formula	space group	system	method	remark	result
Si(100)-(2×1), with one H on each dimer atom	-	C atom (in COS; bonded to O and S, and to Si of the surface) of reacted COS (inserted into a surface Si-Si bond), coverage 0.85 per nm²	r2SCAN ΔSCF on r2SCAN+rVV10 geometries	not checked against measurements; other products may be lower; less sure, as electrons probably drifted into a level that the hole pulls down	core-level C 1s binding-energy shift (relative to C bonded to O and S in gaseous COS) -4.22 eV; final-state (screening) part of the C 1s shift (relative to C bonded to O and S in gaseous COS) -3.06 eV
α-cristobalite SiO2(101) surface with 4.9 single silanol groups per nm²	-	C atom (in C2F4; bonded to 2 F and C, and to O of the surface) of reacted C2F4 (turned into C2HF4O (with OH from the slab, on Si)), θ = 0.61 nm⁻²	PBEsol ΔSCF on r2SCAN+rVV10 geometries	not checked against measurements; other products may be lower	core-level C 1s binding-energy shift (relative to C bonded to 2 F and C in gaseous C2F4) 0.55 eV
bare Co(0001)	-	C atom (in C6H6N; bonded to H and 2 C, and to 2 Co of the surface) of the adsorbed product of the step aniline → NHPh* + H* (aniline dissociates at a bond to H), coverage 1.19 per nm²	PBEsol ΔSCF on r2SCAN+rVV10 geometries	not checked against measurements; the product may have lower forms	core-level C 1s binding-energy shift (relative to C bonded to H and 2 C in gaseous aniline, 1.39 and 1.40 Å from its heavy neighbours, after adding the adsorbate-free surface's work function) -0.13 eV
hydroxylated alpha-phase Al2O3 (0001) with 15.3 × 10¹⁴ bridging OH groups per cm²	-	C atom (in C2H7OSi; bonded to 3 H and Si; one of 2 alike) of the adsorbed product of the step O-SiMe2(NMe2)* + H2O → O-SiMe2(OH)* + HNMe2 (earlier: SiMe2(NMe2)2 binds at O-H and loses NMe2 as HNMe2), θ = 0.73 nm⁻²	r2SCAN ΔSCF on r2SCAN+rVV10 geometries	not checked against measurements; the product may have lower forms	core-level C 1s binding-energy shift (relative to C bonded to 3 H and Si in gaseous SiMe2(NMe2)2) -1.14 eV; initial-state part of the C 1s shift (relative to C bonded to 3 H and Si in gaseous SiMe2(NMe2)2) -0.42 eV; final-state (screening) part of the C 1s shift (relative to C bonded to 3 H and Si in gaseous SiMe2(NMe2)2) -0.72 eV
bare (110) face of NiAl	-	C atom (bonded to 2 H and 2 C) of intact adsorbed EtCOOH, θ = 1.08 nm⁻²	RPBE ΔSCF on r2SCAN+rVV10 geometries	not checked against measurements; the hole is probably overscreened in this small cell; a charge-transfer final state, so the main line may lie higher	core-level C 1s binding-energy shift (relative to C bonded to 2 H and 2 C in gaseous EtCOOH, after adding the adsorbate-free surface's work function) -0.37 eV
bare Ru(0001)	-	C atom (bonded to H, 2 C and Mo; one of 5 alike) of intact adsorbed Mo(C6H6)2, coverage 0.99 per nm²	r2SCAN ΔSCF on r2SCAN+rVV10 geometries	not checked against measurements; partly dissociated, with a bond stretched by over 18%; at best metastable, as a reacted form is lower	core-level C 1s binding-energy shift (relative to C bonded to H, 2 C and Mo in gaseous Mo(C6H6)2, after adding the adsorbate-free surface's work function) -0.29 eV; initial-state part of the C 1s shift (relative to C bonded to H, 2 C and Mo in gaseous Mo(C6H6)2, after adding the adsorbate-free surface's work function) 1.80 eV; final-state (screening) part of the C 1s shift (relative to C bonded to H, 2 C and Mo in gaseous Mo(C6H6)2, after adding the adsorbate-free surface's work function) -2.09 eV
bare (110) face of RuAl	-	C atom (in C10H9Co2O4; bonded to O and Co, and to 2 Ru and Al of the surface) of reacted dicobalt hexacarbonyl tert-butylacetylene (split into C10H9Co2O4 (on Al and Ru), 2 × CO (on Ru) and H (on Ru)), θ = 1.00 nm⁻²	r2SCAN ΔSCF on r2SCAN+rVV10 geometries	not checked against measurements; other products may be lower	core-level C 1s binding-energy shift (relative to C bonded to O and Co in gaseous CCTBA, after adding the adsorbate-free surface's work function) -3.24 eV; initial-state part of the C 1s shift (relative to C bonded to O and Co in gaseous CCTBA, after adding the adsorbate-free surface's work function) -0.23 eV; final-state (screening) part of the C 1s shift (relative to C bonded to O and Co in gaseous CCTBA, after adding the adsorbate-free surface's work function) -3.01 eV
Mo(110)-(2×1)-O (θ = 1/2, 3-fold hollow sites)	-	C atom (bonded to O and Mo, and to 3 Mo of the surface) of intact adsorbed Mo(CO)6, θ = 0.89 nm⁻²	r2SCAN ΔSCF on r2SCAN+rVV10 geometries	not checked against measurements; at best metastable, as a reacted form is lower	core-level C 1s binding-energy shift (relative to C bonded to O and Mo in gaseous hexacarbonylmolybdenum, after adding the adsorbate-free surface's work function) -3.84 eV; initial-state part of the C 1s shift (relative to C bonded to O and Mo in gaseous hexacarbonylmolybdenum, after adding the adsorbate-free surface's work function) -0.16 eV; final-state (screening) part of the C 1s shift (relative to C bonded to O and Mo in gaseous hexacarbonylmolybdenum, after adding the adsorbate-free surface's work function) -3.68 eV
hydroxylated m-HfO2(-111) with terminal and bridging OH coverages of 2.3 and 2.3 nm⁻²	-	C atom (in C3H9Si; bonded to 3 H and Si; one of 3 alike) of the adsorbed product of the step O-H* + SiMe3(NMe2) → O-SiMe3* + HNMe2, θ = 0.76 nm⁻²	PBEsol ΔSCF on r2SCAN+rVV10 geometries	not checked against measurements; the product may have lower forms	core-level C 1s binding-energy shift (relative to C bonded to 3 H and Si in gaseous SiMe3(NMe2)) -0.48 eV
pristine CoSi2(111) terminated by a complete Si–Co–Si triple layer	-	C atom (bonded to F and 2 C; one of 2 alike) of intact adsorbed hexafluorobutadiene, θ = 0.91 nm⁻²	r2SCAN ΔSCF on r2SCAN+rVV10 geometries	not checked against measurements; at best metastable, as a reacted form is lower	core-level C 1s binding-energy shift (relative to C bonded to 2 C and F in gaseous C4F6, after adding the adsorbate-free surface's work function) -2.71 eV; initial-state part of the C 1s shift (relative to C bonded to 2 C and F in gaseous C4F6, after adding the adsorbate-free surface's work function) 0.04 eV; final-state (screening) part of the C 1s shift (relative to C bonded to 2 C and F in gaseous C4F6, after adding the adsorbate-free surface's work function) -2.75 eV
bare (111)-oriented aluminum surface	-	C atom (bonded to 3 H and C; one of 2 alike) of intact adsorbed ZnEt2, θ = 0.91 nm⁻²	RPBE ΔSCF on r2SCAN+rVV10 geometries	not checked against measurements; at best metastable, as a reacted form is lower	core-level C 1s binding-energy shift (relative to C bonded to 3 H and C in gaseous ZnEt2, after adding the adsorbate-free surface's work function) -1.82 eV
clean C54-TiSi2(001)	-	C atom (bonded to H and 2 C; one of 4 alike) of intact adsorbed CoCp2, θ = 0.64 nm⁻²	PBEsol ΔSCF on r2SCAN+rVV10 geometries	not checked against measurements; the thin slab distorts; the surface is metastable, as it has a lower form; partly dissociated, with a bond stretched by over 18%; a charge-transfer final state, so the main line may lie higher	core-level C 1s binding-energy shift (relative to C bonded to 4 H in gaseous CH4, after adding the adsorbate-free surface's work function) -3.20 eV
β-Ga2O3	C2/m	C-Cl pair (C_{O}–Cl_{O}), charge +1, on the O site with 3 Ga at 1.84 to 1.94 Å, atom: C with 1 O at 1.61 Å and 3 Ga at 1.94 to 1.95 Å, part of the defect	HSE06 ΔSCF on r2SCAN geometries	such values missed their lab check	core-level C 1s binding-energy shift (relative to interstitial C at charge +4) -8.23 eV
bare (110)-oriented tungsten surface	-	C atom (in C8H10O2Ru; bonded to O and Ru, and to 2 W of the surface) of the adsorbed product of the step Ru(dmbd)(CO)3 → Ru(dmbd)(CO)2* + CO* (dmbd = 2,3-dimethylbutadiene), θ = 0.88 nm⁻²	PBEsol ΔSCF on r2SCAN+rVV10 geometries	not checked against measurements; the product may have lower forms	core-level C 1s binding-energy shift (relative to C bonded to O and Ru in gaseous Ru(dmbd)(CO)3, after adding the adsorbate-free surface's work function) -2.91 eV
bare NiSi(010), in the setting Pnma, whose b is the shortest axis	-	C atom (bonded to 3 H and Ga, and to Ni of the surface) of intact adsorbed GaMe3, coverage 0.89 per nm²	RPBE ΔSCF on r2SCAN+rVV10 geometries	not checked against measurements; the thin slab distorts; the surface is metastable, as it has a lower form; at best metastable, as a reacted form is lower	core-level C 1s binding-energy shift (relative to C bonded to 3 H and Ga in gaseous GaMe3, after adding the adsorbate-free surface's work function) -1.58 eV
nitrided SiO2 on the (0001) and (000-1) faces of 4H-SiC	-	C atom (bonded to 4 Si at 1.85 to 2.00 Å; 2.0 Å from the defect's centre; 1.3 Å into the 4H-SiC from the interface at the Si face (0001) of 4H-SiC) at a Si dangling bond (backed by three C) (charge -1; 0.5 Å into the 4H-SiC from the interface at the Si face (0001) of 4H-SiC) in a stack	r2SCAN ΔSCF on HSE06 geometries	atoms' shifts narrowly missed their lab check; one small model of the interface	core-level C 1s binding-energy shift (relative to the mean line inside the 4H-SiC without the defect) -0.73 eV
bare (111)-oriented copper surface	-	C atom (bonded to H and 2 C, and to Cu of the surface) of intact adsorbed hexafluoroacetylacetone (enol), θ = 1.14 nm⁻²	PBEsol ΔSCF on r2SCAN+rVV10 geometries	not checked against measurements	core-level C 1s binding-energy shift (relative to C bonded to H and 2 C in gaseous Hhfac, after adding the adsorbate-free surface's work function) -2.59 eV
bare Ir(111)	-	C atom (in C2H5; bonded to 3 H and C; one of 2 alike) of the adsorbed product of the step ZnEt* → Zn* + Et* (earlier: ZnEt2 dissociates at its bond to Et), coverage 0.98 per nm²	RPBE ΔSCF on r2SCAN+rVV10 geometries	not checked against measurements; the product may have lower forms	core-level C 1s binding-energy shift (relative to C bonded to 3 H and C in gaseous ZnEt2, after adding the adsorbate-free surface's work function) -1.27 eV
β-Si3N4(0001) termination carrying 6.0 NH2 + 6.0 NH per nm²	-	C atom (in C4H11NSi; bonded to 2 H, N and C) of the adsorbed product of the step N-SiH2(NEt2)* + H → N-SiH2(NEtCHMe)* + H2 (earlier: SiH2(NEt2)2 binds at N-H and loses NEt2 as HNEt2), θ = 0.67 nm⁻²	PBEsol ΔSCF on r2SCAN+rVV10 geometries	not checked against measurements; the product may have lower forms	core-level C 1s binding-energy shift (relative to C bonded to 2 H, N and C in gaseous SiH2(NEt2)2) -1.15 eV
C	Fd-3m	Nb on C's site, charge +1, atom: C with 4 C at 1.51 to 1.59 Å and 1 Nb at 2.20 Å, 2.2 Å from the defect	r2SCAN ΔSCF	such values missed their lab check	core-level C 1s binding-energy shift (relative to the perfect crystal) 1.47 eV; initial-state part of the C 1s shift (relative to the perfect crystal) 1.69 eV; final-state (screening) part of the C 1s shift (relative to the perfect crystal) -0.22 eV
hydroxylated (-111) surface of monoclinic ZrO2 with 4.5 bridging OH groups per nm²	-	C atom (bonded to 3 H and Si; one of 3 alike) of intact adsorbed SiMe3(NMe2), θ = 0.75 nm⁻²	r2SCAN ΔSCF on r2SCAN+rVV10 geometries	not checked against measurements; a bond of the surface opens	core-level C 1s binding-energy shift (relative to C bonded to 3 H and Si in gaseous SiMe3(NMe2)) -0.51 eV; initial-state part of the C 1s shift (relative to C bonded to 3 H and Si in gaseous SiMe3(NMe2)) 0.60 eV; final-state (screening) part of the C 1s shift (relative to C bonded to 3 H and Si in gaseous SiMe3(NMe2)) -1.11 eV
clean, dimerized Si0.5Ge0.5(100) with p(2x2) dimer buckling	-	C atom (in C2H5; bonded to 2 H and C, and to Si of the surface) of reacted AlEt3 (split into C4H10Al (on Ge) and C2H5 (on Si)), θ = 0.82 nm⁻²	r2SCAN ΔSCF on r2SCAN+rVV10 geometries	not checked against measurements; one random arrangement of the alloy; other products may be lower	core-level C 1s binding-energy shift (relative to C bonded to 2 H, C and Al in gaseous AlEt3) -0.54 eV; initial-state part of the C 1s shift (relative to C bonded to 2 H, C and Al in gaseous AlEt3) 1.34 eV; final-state (screening) part of the C 1s shift (relative to C bonded to 2 H, C and Al in gaseous AlEt3) -1.88 eV
BN	F-43m	C-vacancy pair (C_{N}–V_{N}), charge 0, atom: C with 4 B at 1.51 to 1.58 Å, part of the defect	r2SCAN ΔSCF	such values missed their lab check	core-level C 1s binding-energy shift (relative to C on N's site at charge -1) 0.96 eV; initial-state part of the C 1s shift (relative to C on N's site at charge -1) 1.07 eV; final-state (screening) part of the C 1s shift (relative to C on N's site at charge -1) -0.11 eV
a-InGaZnO4 (6.9 OH/nm²)	-	C atom (bonded to 3 H and Al; C-Al 1.97 Å) of intact adsorbed AlMe3, θ = 0.86 nm⁻²	PBEsol ΔSCF on r2SCAN+rVV10 geometries	not checked against measurements; one small patch, and a learned potential made the glass; the surface is metastable, as it has a lower form; at best metastable, as a reacted form is lower	core-level C 1s binding-energy shift (relative to C bonded to 3 H and Al in gaseous AlMe3) -1.81 eV